r2SCAN+rVV10//rev-vdW-DF2 predicts that CH<sub>3</sub>C(CH)CHC(CH<sub>2</sub>)CH<sub>3</sub> adsorbed on Ru(10-15) with an O precoverage of 13.3 nm⁻² (cell cross-section 1.35 nm^2) (remark: the same calculation in rev-vdW-DF2 missed its lab check on clean surfaces; the layer rearranges into a higher form than its reference, and a lower one may exist; the search may have missed a lower arrangement of the layer) has a formation energy ΔE<sub>f</sub> with respect to gaseous CH<sub>4</sub> and H<sub>2</sub> of 7.25 eV and a coverage-induced change in adsorption energy from the clean surface (positive if weaker) of 2.65 eV.

HSE06 gives interstitial B near the interface of SiO2 on Si3N4 (1.1 Å into the amorphous Si3N4 from interface 2, bonded to 1 N + 2 O at charge +3, bonded to 1 N + 1 O + 1 Si at charge -1, Fermi level at the VBM of amorphous Si3N4, against α-rhombohedral B) (remark: one site in one model; includes a wider rearrangement of the stack; not converged with the cell's size; not checked against measurements) a ΔE<sub>f</sub>, charge state -1 of 4.14 eV.